Calculated properties

At the DFT (LDA) level, CdAlSbS (space group R3m) shows a bulk modulus of 60 GPa.
At the DFT (PBEsol) level, SrMgSbH (space group P3m1) shows a bulk modulus of 34 GPa.
At the PET-OMat-S (machine-learned potential) level, Hf2Zr3In (space group P4/mmm) shows a bulk modulus of 84 GPa.
According to PET-MAD-S 1.6 (machine-learned potential), Cd4SSe2Te (space group R3m) has a bulk modulus of 63 GPa.
According to SevenNet-0 (machine-learned potential), Zr4VCr3Ge4 (space group C2/m) has a bulk modulus of 155 GPa.
At the DFT (PBEsol) level, Cs2PdSe2 (space group Immm) shows a bulk modulus of 29 GPa.
According to MACE-MPA-0 (machine-learned potential), BaSrNi2Ru2Ge4 (space group C222) has a bulk modulus of 57 GPa.
At the PET-MAD-S 1.6 (machine-learned potential) level, KAuSe (space group Pnma) shows a bulk modulus of 11 GPa.
According to PET-MAD-S 1.6 (machine-learned potential), V2In2N (space group R-3m) has a bulk modulus of 109 GPa.
At the PET-OMAD-S (machine-learned potential) level, TiNbCu2Si4 (space group P4mm) shows a bulk modulus of 143 GPa.
At the hybrid DFT (HSE06) level, V2Ir3Ga (space group P4/mmm) shows a bulk modulus of 287 GPa.
According to DFT (PBEsol), Cd4Zn2S3Se3 (space group P3m1) has a bulk modulus of 59 GPa.